First-principles data

## PtPdSi2 in P21/m, under -3% of biaxial strain in the (010) plane (on the ordered crystal's own axes)
DFT (r2SCAN) results
mean density of states in a window of roughly ±0.4 eV centred on EF: 0.209 states/eV per atom